Within r2SCAN+rVV10, polar orthorhombic (Pca21) HfO2 with Ce on 6.25% of the cation sites ((001) film at 0% biaxial strain, one quasi-random Hf30Ce2O64 cell, uniform polarization reversal with oxygen crossing the cation planes, through Pbcm) is found to have an average displacement of the anions with respect to the cations of 0.710 angstrom and a path-averaged Z* per anion of -2.05 e. the gas-phase reaction Ni(CH2CHCH2)Cp → Ni + cyclo[CH(CH2CHCH2)CHCHCHCH] was studied in r2SCAN-D4//PBE0-D3(BJ) (remark: the same calculation in ωB97M-V missed its lab check on main-group barriers; the saddle lies below the separated products; the products need a change of spin), where its one-step enthalpy of activation, 298 K equals 182.5 kJ/mol. Au on Ta's site in TaSi2 [P6222] was studied in r2SCAN meta-GGA, where its Au Bader charge equals -0.73 e, its μ(Au) equals 0.0 μB, its defect relaxation volume equals 2.9 Å^3, its shortest Au-Si interatomic distance equals 2.64 angstrom and its shortest Au-Ta interatomic distance equals 3.23 angstrom. The metal with the most spin at an O vacancy (charge +1) in a-In–Ga–Zn–O with cation ratio In:Ga:Zn = 5:1:3 was studied in LAK on r2SCAN geometries (remark: not checked against measurements; a learned potential made the glass; the isotropic part lacks core polarization; such forms are almost never the stable ones; some sites may ionize in a larger cell; some sites aren't minima in HSE06), where its isotropic ⁶⁹Ga hyperfine coupling (mean over 4 sites where that is Ga) equals 1016 MHz, its isotropic ⁶⁹Ga hyperfine coupling (lowest of 4 sites where that is Ga) equals 585 MHz, its isotropic ⁶⁹Ga hyperfine coupling (highest of 4 sites where that is Ga) equals 1380 MHz and its scatter (1σ) of the isotropic ⁶⁹Ga hyperfine coupling (over 4 sites where that is Ga) equals 344 MHz. Within PBEsol on rescaled r2SCAN geometries (VASP), substitutional Sb solute on the Si site at a coherent (111) twin boundary in cubic Si [Fd-3m] (+1 charge state, referenced to the corresponding site in the bulk) (remark: not checked against measurements) is found to have a site energy ΔE in a hexagonal (ABA) stacking environment, 1.2 Å from the central plane of the planar defect of -0.045 eV and a relative energy of the site with local cubic stacking at a distance of 2.0 Å from the middle of the fault of 0.000 eV. Within r2SCAN+rVV10, CoCp2 adsorbed on α-cristobalite SiO2(101) with 4.9 Si-CH3 per nm² (coverage 0.61 per nm², intact) is found to have a Bader net charge on the adsorbed molecule or its fragments of 0.02 e, an E_vac(after adsorption) − E_vac(before adsorption) of -0.03 eV and a modulus of the adsorbate's Hirshfeld-projected spin magnetic moment of 0.99 μB. Within r2SCAN ΔSCF on r2SCAN+rVV10 geometries, a C atom (bonded to H, N and C; one of 2 alike) of intact adsorbed pyridine on bare, unpassivated (110) GaAs (surface coverage 0.74 nm⁻²) (remark: not checked against measurements) is found to have an initial-state part of the C 1s shift (relative to C bonded to H, N and C in gaseous pyridine) of 1.76 eV. Within ωB97X-D3(BJ), gaseous InH3(CO) (name: carbonyltrihydridoindium) is found to have an In–H distance (center to ligand) of 1.722 angstrom, an In–C distance of 2.650 angstrom, a C–In–H interatomic angle of 93 deg and a θ_H-In-H of 120 deg. The reaction Si-C + H2O → Si-OH + H-C of one molecule with one Si-C bond in hydrogenated amorphous silicon carbide (SiC:H) with 42% H (modelled as Si40C44H60) (at one 1.91 Å bond picked for a low product, with the attacked Si bonded to 1 H and 3 C, and the leaving C to 1 H and 3 Si at angles of 101°, 103° and 131° to the bond, with the molecule beside it, before it reacts) was studied in r2SCAN+rVV10 (remark: the glass is a bond-switching model), where its interatomic distance from the attacked Si center to the leaving-group C equals 1.92 angstrom, its distance between the attacked Si and the O of the molecule equals 3.77 angstrom, its distance between the O of the molecule and the transferred H equals 0.97 angstrom and its C···H distance (leaving atom to transferred atom) equals 4.29 angstrom. Within r2SCAN+rVV10, the reaction Si-H + H2 → Si-H + H2 of one molecule with one Si-H bond in amorphous Si:H at 10 at.% H concentration (cell composition H12Si108) (cleaving one typical 1.5 Å bond, attacked Si center with r_Si–H = 1.50 Å and r_Si–Si = 2.33/2.35/2.48 Å, leaving H coordinated by 1 Si) (remark: this method missed its lab check on reaction energies; a learned potential made the glass; some cells of the glass have a lower form; an exchange, so it measures only a rearrangement of the glass) is found to have a reaction Gibbs energy including by-product desorption to the gas phase at 25 °C and 1 bar of each gas of 0.00 eV, a reaction Gibbs energy including by-product desorption to the gas phase at 400 °C and 1 bar of each gas of 0.00 eV and a reaction Gibbs energy including by-product desorption to the gas phase at 900 °C and 1 bar of each gas of 0.00 eV. A surface Ru atom (bonded to 2 H and 9 Ru, and to N of the adsorbate; 0.1 Å above the adsorbate-free surface's top heavy atom; one of 2 alike) beside intact adsorbed NH2 on Ru(0001), with a full layer of H in fcc hollows (coverage 0.99 per nm²) was studied in RPBE ΔSCF on r2SCAN+rVV10 geometries (remark: at best metastable, as a reacted form is lower; a bond of the surface opens), where its ruthenium 3d5/2 electron binding energy below the Fermi level after calibration against a single experimental peak equals 280.00 eV and its ΔBE(Ru 3d5/2) vs. the substrate peak equals 0.01 eV. Within PBE0-D3(BJ)//ωB97X-D3(BJ), the H⁻ + Si(SiH3)⁺ ion-pair channel of gas-phase SiH3SiH under electron impact (remark: not checked against measurements) is found to have a 0 K thermochemical threshold energy of 10.23 eV. Within r2SCAN with semicore states, an O atom (bonded to 1 In and 2 Zn at 1.92 to 2.02 Å) in a-In–Ga–Zn–O with cation ratio In:Ga:Zn = 1:1:2 (sample 5, generated by quenching, no defect introduced) (remark: such values missed their lab check; a learned potential made the glass) is found to have a ¹⁷O quadrupolar coupling constant C_Q of 4.00 MHz. The 11 non-hydroxyl O atoms (those within 4 Å of the defect) at interstitial H (charge +1; as a hydroxyl; nearest metals Ga at 2.4 Å, Zn at 2.6 Å, Ga at 2.6 Å, Ga at 3.1 Å and Zn at 3.1 Å) in amorphous InGaZnO4 was studied in r2SCAN meta-GGA (remark: not checked against measurements; a learned potential made the glass; without the cell's charged background, about 0.2 eV higher per unit of positive charge), where its mean initial-state O 1s core-level shift (CLS) in binding energy vs. the same atoms without the defect equals 0.16 eV. an isolated neutral Se–Pd atom pair (lowest electronic state found, unrestricted calculation) was studied in scalar-relativistic LDA (remark: unlike r2SCAN's), where its number of unpaired electrons (n_α − n_β) at r = 0.3 Å equals 2, its number of unpaired electrons (n_α − n_β) at r = 0.4 Å equals 0.00 and its number of unpaired electrons (n_α − n_β) at r = 1 Å equals 0.00. gaseous GeMeCl⁻ (doublet, anion of: chloro(methyl)germanium) was studied in ωB97X-D3(BJ), where its zero-point energy E_ZP equals 0.983 eV, its smallest harmonic wavenumber equals 155 cm^-1 and its highest harmonic frequency equals 3105 cm^-1. The reaction O-H* + AlMe2(OiPr) → O-AlMe2* + iPrOH (AlMe2(OiPr) = isopropoxodimethylaluminium) at a full inhibitor layer of (dimethylamino)trimethylsilane (bound by SiMe3(NMe2) + H* → SiC3H9* + C2H7N; 2.7 per nm²), less one molecule per cell, on amorphous Al2O3 surface bearing 7.2 OH groups per nm² (in-plane cell area 1.11 nm², pressure of the gas 10 Pa) was studied in transition-state theory on r2SCAN+rVV10 (remark: not checked against measurements; one patch of a glass that a learned potential made; the slab has a lower form; with estimated vibrations), where its E_a for desorption of the gaseous product (Arrhenius, 250 °C) equals 0.66 eV, its log10 of the pre-exponential factor for product desorption in s⁻¹ at 250 °C equals 18.1, its log10(k_des/s⁻¹) of the gaseous product at 250 °C equals 11.7 and its lg of the reactive collision probability at the surface at 250 °C equals 0.0. a one-monolayer-thick NbOI2 nanosheet adopting the NbOI2 structure type (at -2% strain along the metal-oxygen chain axis with the other axis held, in a form with no polar shift, on the polar form's lattice) was studied in r2SCAN meta-GGA (remark: not checked against measurements; it has no polar well), where its energy difference ΔE (this structure minus the polar one) equals 0.0 meV per 8-atom cell. the gas-phase dissociative electron attachment e⁻ + nPrSH → CH2CH2SH + CH3⁻ (parent molecule: 1-propanethiol) was studied in PBE0-D3(BJ)//ωB97X-D3(BJ) (remark: not checked against measurements), where its 0 K thermochemical threshold energy equals 3.72 eV. orthorhombic intermetallic TaSn2 [Fddd] (r2SCAN-relaxed structure, a < b < c) was studied in DFT (PBEsol), where its Fermi velocity averaged over the Fermi surface equals 4.72 ×10⁵ m/s. gaseous SiH3I (name: iodosilane) was studied in r2SCAN-D4//ωB97X-D3(BJ) (remark: not checked against measurements), where its electron affinity E(optimized neutral) − E(optimized anion) equals 0.53 eV and its vertical detachment energy of the anion equals 2.06 eV. a substitutional O impurity at a lattice site 4.5 Å beneath the (111) surface of Pd (O shifts off the site during geometry optimization) was studied in BEEF-vdW on rescaled rev-vdW-DF2 geometries (remark: the same calculation in rev-vdW-DF2 missed its lab check on pure metals), where its O-for-Pd substitutional energy with μ(O) = E(H2O, gas) − E(H2, gas) and μ(Pd) = E(solid Pd) per atom equals 3.31 eV. Within RPBE//rev-vdW-DF2, H2* on Al/Ni-terminated NiAl(110) precovered with 8.5 Cl*/nm² (slab area 0.94 × 10⁻¹⁴ cm² per cell) (remark: the same calculation in rev-vdW-DF2 missed its lab check on clean surfaces) is found to have a surface binding energy of the adsorbate, E_b (negative if bound) of 0.01 eV and a shift in adsorption energy vs. the clean surface (positive if weaker) of 0.00 eV. the reaction Ir(acac)3* → Ir(acac)2* + acac* on Al/Ir-terminated IrAl(110) (acac: acetylacetonate) was studied in RPBE//rev-vdW-DF2 (remark: this method puts whole depositions too far uphill), where its reaction energy relative to isolated adsorbed species, without coadsorbate interactions equals -0.85 eV.